DFT results

When PbSe2 (I4/mcm) (-0.75% uniaxial strain along [100]) is calculated with GFN1-xTB (tight binding), the atomic volume is 23.3 Å³ per atom.
We ran r2SCAN on tetragonal CuAgGaBO4 (I-4, no. 82) and found that its atomic volume is 10.4 Å³ per atom.
We ran PBEsol on monoclinic Sn2GeSi (C2, no. 5) and found that its atomic volume is 27.4 Å³ per atom.
We ran HSE12s+SOC on rhombohedral ZrNbC2 (R3m, no. 160) and found that its atomic volume is 12.2 Å³ per atom.